First-principles data

r2SCAN+rVV10 run on LaMgSi (I4/mmm, #139) finished: modulus of rigidity (G) = 43 GPa, tensile modulus = 103 GPa